Computed values

| formula | system | method | remark | mean Cl-Au ICOHP (added Cl bonded to 2 Au) [eV] | mean Cl-Au bond order ICOBI (added Cl bonded to 2 Au) |
|---|---|---|---|---|---|
| Au(100) + 0.7 Cl/nm² (adsorbed on the bare surface) | simulation cell with a 1.34 nm² cross-section parallel to the surface | r2SCAN+rVV10 | from a provisional projection | -1.50 | 0.23 |